| compound | case | theory | remark | mean Z*aa(Ca) [e] | avg. Ca Born effective charge (BEC, bb component) [e] | avg. Ca Born effective charge (BEC, cc component) [e] | mean Z*aa(Zr) [e] | avg. Zr Born effective charge (BEC, bb component) [e] | avg. Zr Born effective charge (BEC, cc component) [e] |
|---|---|---|---|---|---|---|---|---|---|
| Ruddlesden-Popper Ca4Zr3O10 | (001) film at -2% biaxial strain, space group P21/c, the ideal Ruddlesden-Popper cell's axes a ≤ b | PBEsol on r2SCAN+rVV10 geometries | not checked against measurements; the Ruddlesden-Popper cell can't hold tilts that may lower it | 2.37 | 2.37 | 2.50 | 5.83 | 5.83 | 5.30 |